Calculated properties

Crystal & System & Theory & Remark & NQCC C_Q for ¹⁷O [MHz] \\
\hline
low-density non-crystalline InGaZnO$_{4}$ (mass density 5.53 g/cm³) & O atom (bonded to 2 In and 2 Zn; 3.48 Å from the defect) at interstitial H (charge -1; as H on metal; nearest metals In at 1.8 Å, In at 2.0 Å, In at 3.3 Å, Zn at 3.4 Å and Ga at 3.4 Å) & HSE06 on r²SCAN geometries & such values missed their lab check; a learned potential made the glass; usually not the lowest form at this charge & 3.67 \\